Simulation summary

formula, space group, system, method, remark, result
amorphous InGaZnO_x (In/Ga/Zn molar ratio 3/1/2), -, "Zn atom (with a share of the trapped electrons; neighbours O at 1.95, 2.03 and 2.06 Å; nearest metal Ga at 2.42 Å; 1.85 Å from the defect) at an O vacancy (charge 0; the missing O was bonded to 1 In, 1 Ga and 2 Zn; nearest metals Ga at 1.8 Å, Zn at 1.9 Å, Zn at 2.4 Å, In at 2.5 Å and In at 3.4 Å)", r²SCAN ΔSCF, not checked against measurements; a learned potential made the glass, core-level Zn 2p binding-energy shift (relative to its element's mean in the defect-free film) -0.01 eV
reaction NH* + O* → OH* + N* on Si-terminated CoSi2(111) precovered with 16.1 Si per nm², -, surface cell area 1.12 nm², harmonic transition-state theory on rev-vdW-DF2, this method missed its lab check on clean surfaces' barriers, "log10 of the forward rate constant in s⁻¹ (200 °C, per site at unit coverages) 8.9; log10 of the forward rate constant in s⁻¹ (300 °C, per site at unit coverages) 9.6; log10 of the forward rate constant in s⁻¹ (400 °C, per site at unit coverages) 10.1"
bare α-Al2O3 (0001) substrate, -, "C atom (in C4H10Ga; bonded to 2 H, C and Ga, and to Al of the surface) of reacted GaEt3 (split into C4H10Ga (on Al and O) and C2H5 (on Al)), adsorption density 0.73 nm⁻²", r²SCAN ΔSCF on r²SCAN+rVV10 geometries, "its lab check passed, but had no case like this; other products may be lower", "core-level C 1s binding energy (from the vacuum level of the adsorbate-free surface, calibrated to one measured line) 289.53 eV"
organosilicate glass (SiCOH) with one methyl group to three Si (modelled as Si30C10O55H30), -, "reaction Si-O + H2 → Si-H + H-O of one molecule with one Si-O bond, at one 1.61 Å bond picked as typical, with the attacked Si bonded to 4 O, and the leaving O to 2 Si at an angle of 132° to the bond", rev-vdW-DF2 on r²SCAN+rVV10 geometries, "barely checked against measurements; the glass is a bond-switching model; probably about 0.2 eV too low, to judge by coupled cluster on molecules", transition-state energy (relative to the free gas and the empty glass) 2.54 eV; activation barrier (from the molecule's lowest state beside the bond) 2.63 eV
the gas-phase reaction Al(CH3CH(CH2)CH3)2F → AlH(CH3CH(CH2)CH3)F + CH3C(CH2)CH3, -, -, rev-vdW-DF2//PBE0-D3(BJ), the same calculation in ωB97M-V missed its lab check on main-group barriers; the saddle lies below the separated products, activation enthalpy at 298 K (one step) 94.5 kJ/mol
amorphous WO3 with 4.1 OH per nm² (a model of tungsten's native oxide), -, "reaction Hf(NMe2)4 → Hf(NMe2)3* + NMe2* (Hf(NMe2)4 = tetrakis(dimethylamido)hafnium), 1.46 nm² cell", r²SCAN+rVV10, one patch of a glass that a learned potential made, length of the new Hf-O bond in the product 2.09 Å; length of the new N-W bond in the product 1.95 Å
LiNbO3-type LiTaO3, -, Ni_i center, HSE06, a lower state may be missing; less sure for a partly filled d or f shell; a charge may not be stable; the host's gap is unsure; this method missed its lab check, transition level above valence band (+4/+3) 1.38 eV; transition level below conduction band (+4/+3) 4.11 eV; transition level above valence band (+3/+2) 1.46 eV; transition level below conduction band (+3/+2) 4.03 eV; transition level above valence band (+2/+1) 4.49 eV; transition level below conduction band (+2/+1) 1.00 eV
wurtzite GaN with 33.3% La on the cation sublattice, -, "(0001) film, equibiaxial strain +1%, one SQS realization, cell contents Ga32La16N48", r2SCAN, not checked against measurements, electromechanical coupling kt² 2.8 %
gaseous ZrCpH2⁻, -, anion of: (cyclopentadienyl)dihydridozirconium, ωB97M-V//ωB97X-D3(BJ), -, ground-state spin multiplicity 3
the gas-phase ion-pair formation e⁻ + ScCl2(SMe) → ScCl2⁺ + SMe⁻ + e⁻, -, -, ωB97M-V//ωB97X-D3(BJ), not checked against measurements, thermochemical threshold energy at 0 K 8.98 eV
3C-SiC (F-43m) with As on 1.56% of the C sites (7.6×10²⁰ cm⁻³), -, "periodic array of neutral dopants, at the undoped r2SCAN lattice, no spin-orbit coupling", TASK on r²SCAN geometries, not checked against measurements, shift on doping of the lowest level into which the conduction band edge splits -0.255 eV; spectral weight of the lowest level into which the conduction band edge splits 33 %; shift on doping of the second-lowest level into which the conduction band edge splits 0.006 eV; spectral weight of the second-lowest level into which the conduction band edge splits 66 %
"ZrO2, o-phase, Pbca, antipolar", -, "in-plane cell vectors of the polar phase's (001) plane scaled by +1% biaxial strain, own orientation of lowest energy", r²SCAN+rVV10, -, volume per cation site 33.97 Å³; mean in-plane stress (positive if tensile) 3.6 GPa
"O adsorbed on clean Ru(0001), coverage 7.9 nm⁻²", -, "removal of one surface atom as Ru(g), 0.76 nm² surface cell", RPBE//r²SCAN+rVV10, not checked against measurements; an upper bound, "removal energy (at the easiest site found, with any ligands taken from the surface) 6.93 eV"
Y3In5, Cmcm, "r2SCAN structure, axes b < a < c", r2SCAN, -, ballistic conductance per area (across the (001) plane) 0.335 ×10¹⁵ S/m²; ballistic conductance per area (across the (100) plane) 0.348 ×10¹⁵ S/m²; ballistic conductance per area (across the (010) plane) 0.265 ×10¹⁵ S/m²; ballistic conductance per area (across the (110) plane) 0.302 ×10¹⁵ S/m²; ballistic conductance per area (across the (101) plane) 0.331 ×10¹⁵ S/m²; ballistic conductance per area (across the (011) plane) 0.303 ×10¹⁵ S/m²
interstitial H in amorphous In-Ga-Zn oxide (In:Ga:Zn = 1:2:1), -, "charge -1, with H bonded to In at 1.75 Å, Ga at 1.81 Å, and 2.19 Å from the nearest O", r2SCAN, a learned potential made the glass; this method's wavenumbers just missed their lab check, highest harmonic wavenumber of H 1809 cm-1; Bader charge of H -0.41 e
SiO2 layer on the (110) surface of silicon, -, O atom (bonded to 2 Si at 1.61 to 1.64 Å with an angle of 137°; 2.6 Å from the defect's centre; 5.4 Å into the amorphous SiO2 from the interface) at an O vacancy (charge 0; 4.7 Å into the amorphous SiO2 from the interface) in a stack, HSE06 ΔSCF, atoms' shifts narrowly missed their lab check; one small model of the interface, core-level O 1s binding-energy shift (relative to the same atom without the defect) -0.31 eV
low-density amorphous InGaZnO4 (5.24 g/cm³), -, "In atom (bonded to 4 O; 3.07 Å from the defect) at interstitial H (charge +1; as a hydroxyl; nearest metals Ga at 2.5 Å, Ga at 2.6 Å, Zn at 2.6 Å, In at 2.7 Å and Ga at 2.9 Å)", r2SCAN, "such values missed their lab check, which had only other elements; a learned potential made the glass", quadrupole coupling C_Q of ¹¹⁵In 285 MHz; field-gradient asymmetry η 0.42
HfZrO4, Pc, "Mg on Hf's site, polar orthorhombic phase, Hf and Zr in alternate (001) planes, charge -2", r2SCAN, "such values missed their lab check, which had only other elements", initial-state Zr 3d binding-energy shift from the perfect crystal (one atom 3.3 Å from the defect's centre) -0.41 eV; initial-state Zr 3d binding-energy shift from the perfect crystal (mean over 2 atoms 3.4 Å from the defect's centre) -0.35 eV; initial-state Zr 3d binding-energy shift from the perfect crystal (one atom 3.5 Å from the defect's centre) -0.39 eV; initial-state Zr 3d binding-energy shift from the perfect crystal (one atom 3.6 Å from the defect's centre) -0.46 eV
bare (111) face of copper, -, "reaction RuO4 → RuO3* + O* at a full inhibitor layer of benzenethiol (bound by PhSH → C6H5S* + ½ H2; 5.4 per nm²), 1.48 nm² periodic slab, gas held at 10 Pa", transition-state theory on r²SCAN+rVV10, "not checked against measurements; from a constrained structure, not a true saddle; the adsorbed precursor is ionized, so this holds only at about one per cell; the final products' energy is unknown; the top may be a constrained point on the way into the layer; with estimated vibrations", "log10 of the net rate per site in s⁻¹, ignoring competing reactions (150 °C) -31.9; log10 of the net rate per site in s⁻¹, ignoring competing reactions (250 °C) -25.7; log10 of the net rate per site in s⁻¹, ignoring competing reactions (350 °C) -21.4"
"a-SiCN:H (39 at.% H, Si36N22C28H54)", -, "reaction Si-N + HF → Si-F + H-N of one molecule with one Si-N bond, one site selected as typical, initial bond length 1.73 Å, attacked Si linked to 1 H and 3 N, leaving-group N to 3 Si at 100° and 131° to the bond being broken", r²SCAN+rVV10, the glass is a bond-switching model, "computed gap of the cell at Γ (before the molecule comes) 4.08 eV; computed gap of the cell at Γ (with the molecule beside it, before it reacts) 4.11 eV"
gas-phase reaction InH2(OiPr) → InH2(OH) + propene, -, -, transition-state theory on PBE0-D3(BJ), not checked against measurements, log10 of the high-pressure rate constant in s⁻¹ (200 °C) -13.5; log10 of the high-pressure rate constant in s⁻¹ (300 °C) -8.8; log10 of the high-pressure rate constant in s⁻¹ (400 °C) -5.4
near-interface W_Ga plus H in an a-Al2O3/a-InGaZnO4 stack, -, distance from interface 1 into the amorphous InGaZnO4: 6.7 Å, r2SCAN, one site in one model; includes a wider rearrangement of the stack; not checked against measurements, binding energy (positive if bound) relative to interstitial H 4.7 Å into the amorphous InGaZnO4 (Fermi level at the VBM of amorphous InGaZnO4) -0.46 eV; binding energy (positive if bound) relative to interstitial H 4.7 Å into the amorphous InGaZnO4 (Fermi level at mid-gap of amorphous InGaZnO4) -0.46 eV; binding energy (positive if bound) relative to interstitial H 4.7 Å into the amorphous InGaZnO4 (Fermi level at the CBM of amorphous InGaZnO4) -0.46 eV
the gas-phase reaction CrO2Et2 → CrO2Et + Et, -, -, a collision-limit estimate on ωB97M(2)//PBE0-D3(BJ), not checked against measurements, log10 of an upper bound on the high-pressure rate constant in s⁻¹ (200 °C) -4.9; log10 of an upper bound on the high-pressure rate constant in s⁻¹ (300 °C) -0.6; log10 of an upper bound on the high-pressure rate constant in s⁻¹ (400 °C) 2.5
perovskite-structured LaAlO3, -, "(001) epilayer, biaxial strain -2%, SG I4/mcm, pseudocubic a ≤ b, single domain, T = 0 K, const. strain", PBEsol, not checked against measurements, mean static permittivity 24.5; static permittivity normal to the film 28.5; static permittivity along a 22.5; static permittivity along b 22.5; static permittivity along c 28.5